Simulation summary

Crystal	Symmetry	System	Method	Result
ZrTa2C2 (0001)	R-3m	sites: 2	the study of adsorption in the RPA (on RPBE's orbitals and structures)	E_top − E_other for CO (RPA, most favorable other site) 0.64 eV
Fe2Pd2PtAl (111)	P2/m	-	r2SCAN	surface energy γ 1.64 J/m²
lithium gallium nitride	Ia-3	-	r2SCAN	shear modulus 97 GPa; Young's modulus 224 GPa
Cd4MnTeSe4	I-4	-	HSE06	calculated smallest direct gap 1.48 eV
dipotassium ditungstate	P21212	-	r2SCAN	theoretical density 5.78 g/cc; cohesive energy per atom 5.80 eV atom⁻¹
La6PtBr10	P-1	-	HSE06	calculated smallest direct gap 0.71 eV; bandgap calculated with spin–orbit coupling (SOC) 0.71 eV
BaFeO3 (001)	I4/mmm	-	r2SCAN	surface energy γ 1.07 J/m²
La4MgSi4	Pnma	-	r2SCAN	volume 26.2 Å3/atom
chalcopyrite-type CuPN2	-	-	r2SCAN+rVV10	theoretical density 5.35 g/cc; decomposition energy (negative if stable) -14 meV atom⁻¹; cohesive energy per atom 4.64 eV atom⁻¹
K2SbOF5	P4nc	(201) surface	r2SCAN+rVV10	surface energy γ 0.22 J/m²
Sr2La5Th5O18I3	Cmcm	-	HSE06	calculated bandgap 4.03 eV
ZnFe3N4	P-43m	-	r2SCAN	maximum local magnetic moment 3.09 μB; magnetic polarization J 0.00 T; abs(P(E_F)) 0.00 %; energy by which FM order is favored over the best competing order -330 meV per magnetic atom